Calculated properties

When the reaction Si-O + H2O → Si-OH + H-O of one molecule with one Si-O bond in SiO$_{2}$ (amorphous, ordinary density, from bond switching) (a single typical 1.61 Å bond between the attacked Si (bound to 4 O) and the leaving O (bound to 2 Si, bond angle 166°)) is calculated with r2SCAN+rVV10 (remark: the glass is a bond-switching model), the calculated supercell bandgap at the Γ point prior to insertion of the molecule is 6.28 eV and the calculated Γ-point band gap of the supercell in the pre-reaction complex is 5.52 eV.

When the reaction Si-H + CH3OH → Si-OCH3 + H2 of one molecule with one Si-H bond in a-SiCN:H (39 at.% H, Si$_{36}$N$_{22}$C$_{28}$H$_{54}$) (single representative site, d(Si–H) = 1.49 Å, attacked Si coordination: 2 H + 2 C, leaving H coordination: 1 Si) is calculated with PBE0-D3(BJ) on r2SCAN+rVV10 geometries (remark: the glass is a bond-switching model), the calculated supercell bandgap at the Γ point prior to insertion of the molecule is 5.46 eV, the calculated Γ-point band gap of the supercell in the pre-reaction complex is 5.48 eV, the calculated transition-state band gap at Γ is 5.45 eV and the calculated HOMO–LUMO gap of the product cell at Γ is 5.46 eV.

When the reaction P=O + HF → P(F)-OH of one molecule with one P=O bond in BPSG with an atomic ratio B:P:Si = 3:2:14 (modeled as Si$_{28}$B$_{6}$P$_{4}$O$_{75}$) (at one representative 1.45 Å bond, attacked P with P–O bond lengths of 1.45, 1.54, 1.57 and 1.60 Å, double-bonded O bound to 1 P) is calculated with r2SCAN+rVV10 (remark: the glass is a bond-switching model), the calculated supercell bandgap at the Γ point prior to insertion of the molecule is 5.77 eV, the calculated Γ-point band gap of the supercell in the pre-reaction complex is 5.82 eV and the calculated HOMO–LUMO gap of the product cell at Γ is 5.74 eV.

We ran PBE0-D3(BJ) on r2SCAN+rVV10 geometries on the reaction Si-C + NH3 → Si-NH2 + H-C of one molecule with one Si-C bond in a-SiCN:H (21 at.% H, Si$_{46}$N$_{32}$C$_{26}$H$_{28}$) (for one 1.96 Å bond picked to give a low-energy transition state, where C bonded to 4 Si (at 87°, 99° and 117° to the bond) is displaced from Si bonded to 1 H and 3 C) (remark: the glass is a bond-switching model; this glass's gap and easiest reactions may be those of defects; the highest of 2 saddles) and found that its calculated transition-state band gap at Γ is 4.04 eV.

When the reaction Si-O + HF → Si-F + H-O of one molecule with one Si-O bond in amorphous Zn2SiO4 (at one 1.61 Å bond picked as typical, with the attacked Si bonded to 4 O, and the leaving O to 1 Si and 2 Zn at angles of 130° and 139° to the bond) is calculated with PBE0-D3(BJ) on r2SCAN+rVV10 geometries (remark: a learned potential made the glass; the molecule splits at another bond first; the attacked bond doesn't fully break), the calculated HOMO–LUMO gap of the product cell at Γ is 4.88 eV.

When the reaction Si-C + HBr → Si-Br + H-C of one molecule with one Si-C bond in a-SiBCN containing 8 at.% H (Si$_{28}$B$_{24}$N$_{54}$C$_{8}$H$_{10}$ cell) (for one representative 1.96 Å Si–C bond, attacked Si coordinated by 3 N and 1 C, leaving C by 1 B and 3 Si, at 80°, 108° and 134° to the breaking bond) is calculated with PBE0-D3(BJ) on r2SCAN+rVV10 geometries (remark: the glass is a bond-switching model; this glass's gap and easiest reactions may be those of defects; the molecule splits at another bond first), the calculated HOMO–LUMO gap of the product cell at Γ is 3.70 eV.

When the reaction Y-O + HF → Y-F + H-O of one molecule with one Y-O bond in Y$_{2}$Si$_{2}$O$_{7}$ in non-crystalline form (single 2.41 Å bond chosen for low E$_{TS}$, 8 O around the attacked Y, 1 Si and 3 Y around the leaving O, whose other bonds make 96°, 101° and 151° with this one) is calculated with PBE0-D3(BJ) on r2SCAN+rVV10 geometries (remark: a learned potential made the glass), the calculated supercell bandgap at the Γ point prior to insertion of the molecule is 6.71 eV.

When the reaction Ga-O + H2O → Ga-OH + H-O of one molecule with one Ga-O bond in amorphous Ga2O3 (at one 1.93 Å bond picked for a low transition state, with the attacked Ga bonded to 4 O, and the leaving O to 3 Ga at angles of 93° and 137° to the bond) is calculated with PBE0-D3(BJ) on r2SCAN+rVV10 geometries (remark: a learned potential made the glass), the calculated supercell bandgap at the Γ point prior to insertion of the molecule is 4.52 eV.

When the reaction Si-CH3 + NH3 → Si-NH2 + CH4 of one molecule with one Si-CH3 bond in Si$_{27}$C$_{18}$O$_{45}$H$_{54}$ supercell representing low-k OSG (SiCOH) with 2 terminal methyls per 3 Si (attack at the Si of one SiO3C1 unit, 1.84 Å bond taken as typical, leaving C attached to 3 H and 1 Si at 109°, 110° and 113° to this bond) is calculated with PBE0-D3(BJ) on r2SCAN+rVV10 geometries (remark: the glass is a bond-switching model), the calculated supercell bandgap at the Γ point prior to insertion of the molecule is 7.88 eV, the calculated Γ-point band gap of the supercell in the pre-reaction complex is 7.00 eV, the calculated transition-state band gap at Γ is 6.62 eV and the calculated HOMO–LUMO gap of the product cell at Γ is 7.08 eV.

We ran PBE0-D3(BJ) on r2SCAN+rVV10 geometries on the reaction Al-O + H2S → Al-SH + H-O of one molecule with one Al-O bond in Al$_{2}$O$_{3}$ in non-crystalline form (bond selected as typical, Al–O distance 1.82 Å, first shell of 5 O for the attacked Al and 3 Al for the leaving O, Al–O–Al angles involving the bond 118°, 132°) (remark: a learned potential made the glass; the attacked bond doesn't fully break) and found that its calculated transition-state band gap at Γ is 5.94 eV and its calculated HOMO–LUMO gap of the product cell at Γ is 5.32 eV.

We ran PBE0-D3(BJ) on r2SCAN+rVV10 geometries on the reaction Si-C + H2 → Si-H + H-C of one molecule with one Si-C bond in a-SiOCN containing 11 at.% H (Si$_{40}$O$_{40}$N$_{18}$C$_{10}$H$_{14}$ cell) (at one 1.83 Å bond picked as typical, with the attacked Si bonded to 1 O, 1 N and 2 C, and the leaving C to 4 Si at angles of 105°, 107° and 117° to the bond) (remark: the glass is a bond-switching model) and found that its calculated supercell bandgap at the Γ point prior to insertion of the molecule is 6.67 eV, its calculated Γ-point band gap of the supercell in the pre-reaction complex is 6.73 eV, its calculated transition-state band gap at Γ is 6.08 eV and its calculated HOMO–LUMO gap of the product cell at Γ is 6.75 eV.

We ran PBE0-D3(BJ) on r2SCAN+rVV10 geometries on the reaction Si-Si + HF → Si-F + H-Si of one molecule with one Si-Si bond in a-Si:H with C_H = 10 at.% (simulation cell: H$_{12}$Si$_{108}$) (one bond picked for low E$_{TS}$, r = 2.45 Å, attacked Si coordination: 4 Si, leaving Si coordination: 4 Si at 102°/114°/118° to the bond) (remark: a learned potential made the glass) and found that its calculated supercell bandgap at the Γ point prior to insertion of the molecule is 2.44 eV, its calculated Γ-point band gap of the supercell in the pre-reaction complex is 2.46 eV and its calculated HOMO–LUMO gap of the product cell at Γ is 2.52 eV.

When the reaction Si-N + H2 → Si-H + H-N of one molecule with one Si-N bond in hydrogenated amorphous silicon nitride (SiN:H) with 20% H (modelled as Si44N62H26) (at one 1.71 Å bond picked as typical, with the attacked Si bonded to 4 N, and the leaving N to 3 Si at angles of 117° and 126° to the bond) is calculated with PBE0-D3(BJ) on r2SCAN+rVV10 geometries (remark: the glass is a bond-switching model), the calculated supercell bandgap at the Γ point prior to insertion of the molecule is 6.01 eV and the calculated Γ-point band gap of the supercell in the pre-reaction complex is 6.04 eV.

We ran PBE0-D3(BJ) on r2SCAN+rVV10 geometries on the reaction Ga-O + HF → Ga-F + H-O of one molecule with one Ga-O bond in InGaZnO$_{4}$ in non-crystalline form (for cleavage of one typical 1.9 Å bond between the Ga under attack (bound to 5 O) and the departing O (bound to 1 Ga and 3 In, at 95°, 97° and 134° to that bond)) (remark: a learned potential made the glass; the molecule falls apart with no barrier; the attacked bond doesn't fully break) and found that its calculated HOMO–LUMO gap of the product cell at Γ is 3.28 eV.

When the reaction Si-CH3 + H2 → Si-H + CH4 of one molecule with one Si-CH3 bond in a-SiC:H (42 at.% H, Si$_{40}$C$_{44}$H$_{60}$) (at one 1.89 Å bond picked for a low transition state, with the attacked Si bonded to 3 C and 1 Si, and the leaving C to 3 H and 1 Si at angles of 107°, 107° and 119° to the bond) is calculated with PBE0-D3(BJ) on r2SCAN+rVV10 geometries (remark: the glass is a bond-switching model), the calculated supercell bandgap at the Γ point prior to insertion of the molecule is 4.67 eV, the calculated Γ-point band gap of the supercell in the pre-reaction complex is 4.66 eV, the calculated transition-state band gap at Γ is 4.14 eV and the calculated HOMO–LUMO gap of the product cell at Γ is 4.65 eV.

We ran r2SCAN+rVV10 on the reaction Si-OH + HCl → Si-Cl + H2O of one molecule with one Si-OH bond in amorphous SiO2 with one OH group to six Si (modelled as Si36O75H6) (at one 1.62 Å bond picked as typical, with the attacked Si bonded to 4 O, and the leaving O to 1 H and 1 Si at an angle of 115° to the bond) (remark: the glass is a bond-switching model; leaves out any barrier to the bond's final parting) and found that its calculated transition-state band gap at Γ is 4.92 eV.

We ran PBE0-D3(BJ) on r2SCAN+rVV10 geometries on the reaction Ti-O + H2O → Ti-OH + H-O of one molecule with one Ti-O bond in SrTiO$_{3}$ in non-crystalline form (at one 1.8 Å bond of the attacked TiO5 unit, selected for low transition-state energy, the leaving O bound to 1 Ti and 3 Sr at 100°, 100° and 106° from the bond) (remark: a learned potential made the glass; the attacked bond doesn't fully break) and found that its calculated HOMO–LUMO gap of the product cell at Γ is 5.55 eV.

When the reaction Si-O + H2O → Si-OH + H-O of one molecule with one Si-O bond in fluorosilicate glass (SiOF) with 7% F (modelled as Si36F8O68) (at one 1.62 Å bond picked as typical, with the attacked Si bonded to 4 O, and the leaving O to 2 Si at an angle of 135° to the bond) is calculated with PBE0-D3(BJ) on r2SCAN+rVV10 geometries (remark: the glass is a bond-switching model), the calculated supercell bandgap at the Γ point prior to insertion of the molecule is 8.45 eV, the calculated Γ-point band gap of the supercell in the pre-reaction complex is 8.05 eV, the calculated transition-state band gap at Γ is 8.16 eV and the calculated HOMO–LUMO gap of the product cell at Γ is 8.38 eV.

When the reaction Si-N + NH3 → Si-NH2 + H-N of one molecule with one Si-N bond in Si-rich a-SiN:H with 13 at.% H (Si$_{52}$N$_{56}$H$_{16}$ model) (at one 1.75 Å bond picked for a low transition state, with the attacked Si bonded to 3 N and 1 Si, and the leaving N to 1 H and 2 Si at angles of 109° and 123° to the bond) is calculated with r2SCAN+rVV10 (remark: the glass is a bond-switching model), the calculated supercell bandgap at the Γ point prior to insertion of the molecule is 2.51 eV and the calculated Γ-point band gap of the supercell in the pre-reaction complex is 2.48 eV.

We ran PBE0-D3(BJ) on r2SCAN+rVV10 geometries on the reaction Si-O + HF → Si-F + H-O of one molecule with one Si-O bond in amorphous Si-O-C network in which 9% of the atoms are C and none are H (model stoichiometry Si$_{42}$C$_{10}$O$_{64}$) (a single typical 1.63 Å bond between the attacked Si (bound to 4 O) and the leaving O (bound to 2 Si, bond angle 134°)) (remark: the glass is a bond-switching model) and found that its calculated supercell bandgap at the Γ point prior to insertion of the molecule is 7.16 eV and its calculated Γ-point band gap of the supercell in the pre-reaction complex is 7.17 eV.

We ran PBE0-D3(BJ) on r2SCAN+rVV10 geometries on the reaction Si-O + HBr → Si-Br + H-O of one molecule with one Si-O bond in amorphous Si2N2O (at one 1.6 Å bond picked as typical, with the attacked Si bonded to 3 O and 1 N, and the leaving O to 2 Si at an angle of 145° to the bond) (remark: a learned potential made the glass; the attacked bond doesn't fully break) and found that its calculated transition-state band gap at Γ is 4.61 eV and its calculated HOMO–LUMO gap of the product cell at Γ is 5.04 eV.

We ran PBE0-D3(BJ) on r2SCAN+rVV10 geometries on the reaction Ta-O + H2 → Ta-H + H-O of one molecule with one Ta-O bond in amorphous Ta2O5 (at one 1.95 Å bond picked as typical, with the attacked Ta bonded to 6 O, and the leaving O to 2 Ta at an angle of 145° to the bond) (remark: a learned potential made the glass) and found that its calculated supercell bandgap at the Γ point prior to insertion of the molecule is 5.52 eV and its calculated Γ-point band gap of the supercell in the pre-reaction complex is 5.48 eV.

We ran PBE0-D3(BJ) on r2SCAN+rVV10 geometries on the reaction Zr-O + H2 → Zr-H + H-O of one molecule with one Zr-O bond in amorphous ZrO2 (at one 2.07 Å bond picked for a low transition state, with the attacked Zr bonded to 6 O, and the leaving O to 3 Zr at angles of 126° and 129° to the bond) (remark: a learned potential made the glass; the attacked bond doesn't fully break) and found that its calculated HOMO–LUMO gap of the product cell at Γ is 5.33 eV.

When the reaction Hf-N + NH3 → Hf-NH2 + H-N of one molecule with one Hf-N bond in Hf$_{2}$Si$_{2}$O$_{5}$N$_{2}$ in non-crystalline form (attack at the Hf of one HfO4N2 unit, 2.38 Å bond taken as typical, leaving N attached to 2 Si and 2 Hf at 94°, 96° and 141° to this bond) is calculated with r2SCAN+rVV10 (remark: a learned potential made the glass), the calculated supercell bandgap at the Γ point prior to insertion of the molecule is 3.23 eV, the calculated Γ-point band gap of the supercell in the pre-reaction complex is 3.14 eV and the calculated HOMO–LUMO gap of the product cell at Γ is 3.21 eV.